| crystal | system | functional | remark | ΔE_rxn per molecule (vs uncoated surface + gas, negative if favourable) [eV] |
|---|---|---|---|---|
| hydroxylated monoclinic-phase ZrO2 (-111), bridging OH density 4.5 per nm² | ordered monolayer of the silanetriol C6H8O3Si (O-H* + R-Si(OH)3 → O-Si(OH)2R* + H2O, R = phenyl), 2.25 molecules/nm², 1 per cell | optB88-vdW on rev-vdW-DF2 geometries | not checked against measurements; the silanes aren't cross-linked; protons moved, so the layer isn't quite the equation's product; includes a rearrangement of the surface | -1.96 |
| clean nickel (111) surface | ordered monolayer of the carboxylic acid C13H26O2 (R-COOH → RCOO* + ½ H2, R = dodecyl), 3.85 molecules/nm², 1 per cell | optB88-vdW on rev-vdW-DF2 geometries | not checked against measurements | -2.31 |
| bare (110) surface of NiAl | ordered monolayer of the amine C6H7N (R-NH2 → RNH2*, R = phenyl), 3.46 molecules/nm², 2 per cell | optB88-vdW on rev-vdW-DF2 geometries | not checked against measurements | -1.12 |
| bare Ir(111) | ordered monolayer of the amine C4H11N (R-NH2 → RNH2*, R = butyl), 3.93 molecules per nm², 1 per cell | BEEF-vdW on rev-vdW-DF2 geometries | not checked against measurements; a thicker slab probably binds a little more strongly | -0.90 |